DFT results

HSE12s gives Mn3IrRhSe8 (Cm) (at 1 GPa) (remark: not the ground state) a magnetic moment of 0.85 μB per atom. DFT-PBEsol gives Co₅Ir (P6̄2m) a magnetic moment of 1.32 μB per atom. DFT-PBEsol gives CaCoAgSi2 (I-4m2) a magnetic moment of 0.14 μB per atom. DFT-HSE06 predicts that Co₂GaSc (Cmcm) has a magnetic moment of 0.52 μB per atom. Experiment gives Co2GaSc (Fm-3m) a saturation moment per atom of 0.125 μB (at 4.2 or 5 K). PBEsol+SOC predicts that Mn₃PdSn₄Y₂ (P4̄m2) has a magnetic moment of 1.09 μB per atom. DFT-HSE06 predicts that MnNi₄Pt₃ (P4/mmm) (remark: not the ground state) has a magnetic moment of 1.09 μB per atom. DFT-PBEsol gives Br₂FeI₂Li (C2) (-1.5% biaxial strain parallel to (001)) a magnetic moment of 0.00 μB per atom. HISS gives Co₄IrTa (F4̄3m) (+0.75% biaxial strain parallel to (001)) a magnetic moment of 1.26 μB per atom.